Computed values

When a Mg–C defect pair (Mg_Si–C_i) in 4H-SiC (Si k-site, spin moment 0 μB at q = +2, 1 μB at q = +1, not the ground-state structure at q = +2 but a metastable one) is calculated with HSE06 hybrid DFT (remark: it has rearranged away from the named sites; the same atoms are lower as another defect; such values missed their lab check), the free-to-bound emission linewidth at 0 K (electron capture in charge state +2) is 0.44 eV.

We ran r2SCAN-D4/SMD//B3LYP-D4 on NH2O⁻-mediated Ge–Si bond scission in the SiGe model cluster GeH(SiH3)2-SiH3 in water (adduct-free direct alternative to the lowest reaction path identified, at 1 M etchant with 3 more explicit waters) (remark: this method missed its lab check; ωB97M-V's barriers for Ge and SiGe are far above those from measured etch rates) and found that its Δ‡G at 25 °C (greatest increase from the reactants or any preceding local minimum) is 136.4 kJ/mol.

We ran rev-vdW-DF2 on the band of the rock of CH3 bonded to Al and Rh (the higher in wavenumber of 2 such; one mode per cell) at the reacting site after the step AlMe3 → AlMe2* + Me* on bare Rh(111) (1.0 nm² cell) (remark: such values missed their lab check in r2SCAN+rVV10; the product may have lower forms) and found that its harmonic frequency is 704 cm^-1.

We ran rev-vdW-DF2//r2SCAN+rVV10 on the removal of one surface atom as NH3(g) on AlN(10-10) with NH2 singly capping each uppermost Al and H singly capping each uppermost N, at an adsorbed HF loading of 2.2 per nm² (surface area of 0.93 nm² per cell) (remark: not checked against measurements; an upper bound) and found that its minimum removal energy over the sites sampled, any ligands coming from the surface is 0.45 eV.

When gaseous Hf(NHMe)(OMe)3 (name: trimethoxo(methylamido)hafnium) is calculated with binary-encounter-Bethe (BEB) theory on G0W0 levels//ωB97X-D3(BJ) (remark: not checked against measurements), the total electron-impact ionization cross section at 70 eV is 25.3 Å², the total electron-impact ionization cross section at 100 eV is 25.0 Å², the total electron-impact ionization cross section at 200 eV is 20.3 Å², the total electron-impact ionization cross section at 500 eV is 12.1 Å² and the total electron-impact ionization cross section at 1000 eV is 7.40 Å².

We ran G0W0@ωB97X-D3(BJ)//ωB97X-D3(BJ) on gaseous GeMe3(Me-amd) (name: (N,N'-dimethylacetamidinato)trimethylgermane) and found that its vertical ionization energy from occupied level 13 (counted from the HOMO, degenerate levels as one) is 15.6 eV, its vertical ionization energy from occupied level 14 (counted from the HOMO, degenerate levels as one) is 16.0 eV, its vertical ionization energy from occupied level 15 (counted from the HOMO, degenerate levels as one) is 16.3 eV and its vertical ionization energy from occupied level 16 (counted from the HOMO, degenerate levels as one) is 17.8 eV.

We ran r2SCAN on r2SCAN+rVV10 geometries on a surface Ti atom (bonded to 5 O and H; 1.7 Å below the adsorbate-free surface's top heavy atom) beside intact adsorbed SiH2Cl2 on hydroxylated anatase TiO2(001) surface (4.7 terminal OH/nm²) (0.78 nm⁻² coverage) (remark: the real surface's full reconstruction is left out; partly dissociated, with a bond stretched by over 18%) and found that its Q_Bader of Ti (ground state) is 2.29 e and its Bader charge of Ti with the core hole (hole charge included) is 2.07 e.

When a shorted capacitor of wurtzite Al0.75Y0.25N (0001) between N-ended ZrN(111) electrodes (8 cation planes thick, ordered alloy with zigzag chains of the rarer cation, rock-salt ZrN strained to fit the film, single domain, planes counted from the interface that the polarization points away from) is calculated with r2SCAN+rVV10 (remark: not checked against measurements; an electrode reconstructed; an interface reacted), the out-of-plane component of the cation–anion relative polar displacement for cation layer 1 is 0.29 angstrom, the out-of-plane component of the cation–anion relative polar displacement for cation layer 2 is 0.53 angstrom, the out-of-plane component of the cation–anion relative polar displacement for cation layer 3 is 0.55 angstrom, the out-of-plane component of the cation–anion relative polar displacement for cation layer 4 is 0.55 angstrom, the out-of-plane component of the cation–anion relative polar displacement for cation layer 5 is 0.55 angstrom and the out-of-plane component of the cation–anion relative polar displacement for cation layer 6 is 0.56 angstrom.

When an Al–B defect pair (AlGa–BGa) in α-GaN (charge +1, spin 1/2, about Cs symmetry, nucleus: Ga with 4 N at 1.93 to 1.95 Å, 1.94 Å from the atom with the most spin, mean of 2 alike) is calculated with DD-PBE0 on HSE06 geometries, the ⁶⁹Ga quadrupole coupling constant is 12.7 MHz and the N↑ − N↓ in the atom's Voronoi cell is -0.005 electrons.

We ran RPBE ΔSCF on r2SCAN+rVV10 geometries on a C atom (in C10H8Mg; bonded to H, 2 C and Mg; one of 5 alike) of reacted MgCp2 (split into C10H8Mg (on Ta) and 2 × H (on Ta)) on clean Ta(110) surface (0.81 nm⁻² coverage) (remark: not checked against measurements; other products may be lower) and found that its core-level C 1s binding-energy shift (relative to C bonded to H, 2 C and Mg in gaseous MgCp2, after adding the adsorbate-free surface's work function) is -0.84 eV.

When the recoil ejection of HfCl3 from the surface of amorphous HfO2 with 6.7 OH per nm², then modified (added HCl: 5.0 per nm²) (outward-normal kick to the whole HfCl3 group incl. shared ligands, 4 Hf-O and 1 Cl-Hf bonds to the surface, Hf 1.85 Å below the highest atom, 1.19 nm² cell, 0 K, one trajectory, 8.154 eV recoil, departing fragment = kicked atoms plus ligands that stayed on them, minus any that broke away) is calculated with r2SCAN molecular dynamics (remark: may be off, as the trajectory didn't conserve energy well; a learned potential made the glass), the departing fragment's kinetic energy normal to the surface at 23.8 fs is 6.07 eV, the departing fragment's kinetic energy normal to the surface at 50.8 fs is 3.58 eV, the departing fragment's kinetic energy normal to the surface at 88.3 fs is 2.11 eV, the departing fragment's kinetic energy normal to the surface at 134.8 fs is 1.22 eV, the departing fragment's kinetic energy normal to the surface at 200.8 fs is 0.76 eV and the departing fragment's kinetic energy normal to the surface at 274.44 fs is 0.58 eV.

When a Ga atom (neighbours O at 1.81, 1.82 and 1.82 Å; H at 1.74 Å; nearest metal Ga at 3.03 Å; 1.74 Å from the defect) at an O vacancy holding one H (charge +1; as H on metal; the missing O was bonded to 2 Ga and 1 Zn; nearest metals Ga at 1.9 Å, Ga at 2.0 Å, Zn at 2.6 Å, Zn at 3.0 Å and Zn at 3.4 Å) in a-GaZnO (Ga:Zn = 1:5) is calculated with r2SCAN meta-GGA (remark: not checked against measurements; a learned potential made the glass; without the cell's charged background, about 0.2 eV higher per unit of positive charge; with the core hole its sign may differ), the initial-state Ga 1s core-level shift (CLS) from the mean Ga binding energy in the defect-free film is 0.57 eV and the initial-state Ga 1s core-level binding energy shift relative to the same atom in the defect-free structure is 0.77 eV.

We ran r2SCAN+rVV10 on cation–anion codoped Pca2₁ Hf0.5Zr0.5O2 (Sc on 3.12% of cation sites, F on 1.56% of anion sites) (stress-free, Zr16Hf15ScO63F SQS supercell, one configuration) (remark: not checked against measurements) and found that its Hill-averaged bulk modulus is 219 GPa and its shear modulus (Voigt–Reuss–Hill average) is 114 GPa.

We ran RPBE//rev-vdW-DF2 on the reaction CH3OH* → CH3O* + H* on Mo(321) precovered with 6.3 Br per nm² (1.11 nm² cell) (remark: not checked against measurements) and found that its reaction energy with each species adsorbed separately is -1.26 eV.

When aluminum on Mo sites in the tetragonal MoSi2(110) / Ti-terminated TiN(111) coincidence interface (one solute atom per 0.71 nm², with TiN strained 0.9% and 0.6% to fit a 4:9 surface-cell match at 0.1° rotation) is calculated with r2SCAN meta-GGA (remark: not checked against measurements; an idealized interface, with no sites tried inside the TiN; the conductor would break within itself first), the bulk-to-surface segregation energy (substitutional in MoSi2 to the TiN fracture face, negative when the surface is preferred) is -2.09 eV.

When a Ga atom (bonded to 4 O; to 5 O without the defect; 2.00 Å from the defect) at an O vacancy (charge +2; the missing O was bonded to 1 In, 1 Ga and 1 Zn; nearest metals Zn at 1.8 Å, Ga at 2.0 Å, In at 2.6 Å, In at 3.3 Å and In at 3.4 Å) in amorphous In-Ga-Zn oxide (In:Ga:Zn = 3:1:2) is calculated with r2SCAN meta-GGA (remark: such values missed their lab check; a learned potential made the glass; the structure isn't a minimum in HSE06), the C_Q (e²qQ/h) of ⁷¹Ga is 20.0 MHz and the electric-field-gradient (EFG) asymmetry η is 0.77.